Calculated properties

With DFT (r2SCAN), we obtain for the (100) surface of Mg$_{16}$CuCa$_{7}$F$_{48}$ (C2/m, no. 12) a surface energy σ of 0.91 J/m².

With DFT (r2SCAN), we obtain for the (110) surface of ScBO$_{3}$ (scandium orthoborate) (Cmcm, no. 63) a surface energy σ of 0.76 J/m².

With r²SCAN+rVV10, we obtain for the (11-2) surface of Y$_{2}$C$_{2}$Te (C2/m, no. 12) a surface energy σ of 0.74 J/m².

Calculations on the (3-2-12) surface of CuPt$_{7}$Lu$_{6}$ (R-3, no. 148) with DFT (r2SCAN) yield a surface energy σ of 1.33 J/m².

With DFT (r2SCAN), we obtain for the (0001) surface of Zr$_{5}$Hf$_{2}$N$_{8}$ (R-3m, no. 166) a surface energy σ of 0.44 J/m².

Calculations on the (10-10) surface of WHf$_{4}$C$_{5}$ (P6$_{3}$/mmc, no. 194) with DFT (r2SCAN) yield a surface energy σ of 3.41 J/m².

Calculations on the (11-20) surface of SnCaSeS (R3m, no. 160) with r²SCAN+rVV10 yield a surface energy σ of 0.69 J/m².

Calculations on the (11-20) surface of Al$_{8}$P$_{6}$Te$_{3}$ (P3m1, no. 156) with DFT (r2SCAN) yield a surface energy σ of 0.66 J/m².

Calculations on the (100) surface of Ga$_{7}$Cu$_{2}$Co (P4/mnc, no. 128) (non-spin-polarized) with DFT (r2SCAN) yield a surface energy σ of 0.88 J/m².

Calculations on the (10-10) surface of Al$_{7}$GaLa$_{7}$SrO$_{24}$ (R3, no. 146) with DFT (r2SCAN) yield a surface energy σ of 1.54 J/m².

With DFT (r2SCAN), we obtain for the (001) surface of CaPd4Al (P4/mmm) a surface energy σ of 1.20 J/m².

Calculations on the (101) surface of Zn$_{2}$PCl (I-42d, no. 122) with DFT (r2SCAN) yield a surface energy σ of 0.37 J/m².

With DFT-PBEsol, we obtain for the (110) surface of L21 AlCuAu$_{2}$ a surface energy σ of 1.16 J/m².

With DFT (r2SCAN), we obtain for the (111) surface of NiCa$_{2}$Si$_{3}$ (Fmmm, no. 69) (non-spin-polarized) a surface energy σ of 1.05 J/m².

With DFT (r2SCAN), we obtain for the (001) surface of orthorhombic perovskite OsCaO$_{3}$ a surface energy σ of 1.42 J/m².

With r²SCAN+rVV10, we obtain for the (10-10) surface of wurtzite LiBr (P63mc) a surface energy σ of 0.27 J/m².

Calculations on the (110) surface of MnMoZr$_{2}$Ge$_{2}$ (P-4m2, no. 115) with DFT (r2SCAN) yield a surface energy σ of 1.83 J/m².

With r²SCAN+rVV10, we obtain for the (001) surface of In$_{3}$CsBr$_{6}$ (Pnnm, no. 58) (remark: perhaps lowered by a distortion) a surface energy σ of 0.16 J/m².

Calculations on the (0001) surface of Hf$_{2}$Sc$_{6}$CuN$_{9}$ (R-3m, no. 166) with DFT (r2SCAN) yield a surface energy σ of 1.42 J/m².

Calculations on the (3-1-21) surface of Sr$_{4}$Ga$_{6}$O$_{14}$ (R3, no. 146) with DFT (r2SCAN) yield a surface energy σ of 1.08 J/m².

Calculations on the (10-2) surface of Li2Ca6Mg3ZrS12 (C2/m) with DFT (r2SCAN) yield a surface energy σ of 0.47 J/m².

With r²SCAN+U+rVV10, we obtain for the (100) surface of Cu3Ga9O16 (P-1) a surface energy σ of 0.77 J/m².

With DFT (r2SCAN), we obtain for the (110) surface of SnMgCaSiP$_{4}$ (Pc, no. 7) (remark: may be polar) a surface energy σ of 0.74 J/m².

Calculations on the (311) surface of Hg2Ta2O7 (Fd-3m) with DFT (r2SCAN) yield a surface energy σ of 1.31 J/m².

With DFT (r2SCAN), we obtain for the (210) surface of TaGaSrBaO$_{6}$ (F-43m, no. 216) a surface energy σ of 1.38 J/m².

With DFT (r2SCAN), we obtain for the (011) surface of AlTa$_{3}$C (Cmcm, no. 63) a surface energy σ of 2.77 J/m².

Calculations on the (110) surface of MnRuTe (F-43m) with DFT (r2SCAN) yield a surface energy σ of 1.05 J/m².

Calculations on the (130) surface of ordered AlSb$_{0.5}$As$_{0.5}$ (Pmn2$_{1}$, no. 31) with DFT (r2SCAN) yield a surface energy σ of 0.61 J/m².

With DFT-PBEsol, we obtain for the (100) surface of Nb$_{3}$LaO$_{9}$ (Pmma, no. 51) a surface energy σ of 1.00 J/m².

Calculations on the (101) surface of InLiTe (P4/nmm, no. 129) with r²SCAN+rVV10 yield a surface energy σ of 0.32 J/m².

With r²SCAN+rVV10, we obtain for the (010) surface of PtSr$_{2}$O$_{3}$ (Imm2, no. 44) a surface energy σ of 0.90 J/m².

Calculations on the (0001) surface of Cr4Ge2O9Cl2 (P321) with r²SCAN+U+rVV10 yield a surface energy σ of 0.06 J/m².